Computed values

Within PBEsol, Hf4InTe8 in R-3m is found to have a density of states within about 0.4 eV of the Fermi level of 0.368 states/eV per atom.
intermetallic Mo$_{4}$Cr$_{5}$ in I4/mmm was studied in PBEsol, where its density of states within about 0.4 eV of the Fermi level equals 0.843 states/eV per atom.
Within MS-PBEl, intermetallic Ir$_{2}$RhGa$_{6}$ in P$\bar{3}$m1 is found to have a density of states within about 0.4 eV of the Fermi level of 0.414 states/eV per atom.
intermetallic Ag$_{5}$Cu in Amm2 was studied in r²SCAN+SOC, where its density of states within about 0.4 eV of the Fermi level equals 0.273 states/eV per atom.
Cr on the W site (Cr$_\text{W}$) in tantalum tungsten molybdenum nitride (TaWMo$_{3}$N$_{5}$) in P3m1 (1 out of 4) was studied in r²SCAN, where its density of states within about 0.4 eV of the Fermi level equals 0.465 states/eV per atom, its spin polarisation near the Fermi level equals 3.69 % and its largest spin moment on one atom equals 2.513 μB.
Within TM, a neutral missing Sb atom (v$_\text{Sb}$) (site 2 of 2) in Ca$_{8}$Sb$_{5}$Te in I$\bar{4}$ (28-site supercell) (remark: doubtful: the average over energy may be far from the value at the Fermi level itself, and can even change the other way) is found to have a density of states within about 0.4 eV of the Fermi level of 0.109 states/eV per atom.
A neutral Al-on-Sn antisite in AlSnS2 in R-3m (28-atom cell) was studied in mTASK, where its density of states within about 0.4 eV of the Fermi level equals 0.122 states/eV per atom.
intermetallic NiAl$_{5}$ in I4/mcm was studied in optB86b-vdW, where its density of states within about 0.4 eV of the Fermi level equals 0.285 states/eV per atom.
Within LDA, intermetallic TiRh$_{2}$Pd in P4/mmm is found to have a density of states within about 0.4 eV of the Fermi level of 0.852 states/eV per atom.
Within PBEsol, intermetallic Pd$_{5}$CuGa$_{6}$ in Cmmm is found to have a density of states within about 0.4 eV of the Fermi level of 0.304 states/eV per atom.
Within r²SCAN+SOC, a neutral Si-on-Mg antisite in Mg2LaSi2 in P4/mmm (40-atom cell) is found to have a density of states within about 0.4 eV of the Fermi level of 0.341 states/eV per atom.
zirconium tantalum tin selenide (ZrTaSn$_{2}$Se$_{8}$) in P2/m was studied in HISS, where its density of states within about 0.4 eV of the Fermi level equals 0.154 states/eV per atom.
intermetallic Ca$_{2}$SnBi$_{4}$ in I4/mmm was studied in HSE06, where its density of states within about 0.4 eV of the Fermi level equals 0.402 states/eV per atom.
Within TASK, a neutral S-on-Se antisite (S$_\text{Se}$) (site 2 of 9) in Ta$_{4}$MoSSe$_{9}$ in R3m (45-site supercell) is found to have a density of states within about 0.4 eV of the Fermi level of 0.490 states/eV per atom.
Within r²SCAN, vanadium aluminum carbide MAX phase is found to have a density of states within about 0.4 eV of the Fermi level of 0.528 states/eV per atom.
Pd$_{11}$SiIn$_{4}$ in Cm (closely spaced dopants) was studied in HSE06, where its density of states within about 0.4 eV of the Fermi level equals 0.267 states/eV per atom.
Within BEEF-vdW, Pb on the Sn site (Pb$_\text{Sn}$) (7-fold site) in intermetallic Pt$_{3}$Sn$_{4}$ in R$\bar{3}$m (25% Pb substitution) is found to have a density of states within about 0.4 eV of the Fermi level of 0.399 states/eV per atom.
Hf2PdSi2 in Immm was studied in BEEF-vdW, where its density of states within about 0.4 eV of the Fermi level equals 0.551 states/eV per atom.
Within AM05, a neutral H interstitial in La2CoZnBi in P4/mmm (30-atom cell) is found to have a density of states within about 0.4 eV of the Fermi level of 0.420 states/eV per atom.
Ag on the Zn site (Ag$_\text{Zn}$) in intermetallic Ir$_{3}$Zn in I4/mmm (1 out of 8) was studied in SOGGA, where its density of states within about 0.4 eV of the Fermi level equals 0.688 states/eV per atom.
A neutral Mo-on-Se antisite (Mo$_\text{Se}$) (site 8 of 8) in tantalum tungsten molybdenum selenide (TaWMo$_{2}$Se$_{8}$) in Cm (24-site supercell) was studied in HSE06, where its density of states within about 0.4 eV of the Fermi level equals 0.032 states/eV per atom.
Ir on the Ru site (Ir$_\text{Ru}$) in strontium calcium ruthenium oxide (Sr$_{2}$CaRuO$_{6}$) in P2$_{1}$/c (1 out of 4) was studied in LDA, where its density of states within about 0.4 eV of the Fermi level equals 0.522 states/eV per atom, its spin polarisation near the Fermi level equals 25.39 %, its net spin moment of the cell equals 5.942 μB and its largest spin moment on one atom equals 0.976 μB.
Sb on the P site (Sb$_\text{P}$) (site 2 of 2) in ordered Na$_{0.5}$Li$_{0.5}$FeP in P4mm (1 out of 8) was studied in r²SCAN, where its density of states within about 0.4 eV of the Fermi level equals 0.555 states/eV per atom.
Within PBEsol, intermetallic ZrIrGa$_{5}$ in P4/mmm is found to have a density of states within about 0.4 eV of the Fermi level of 0.376 states/eV per atom.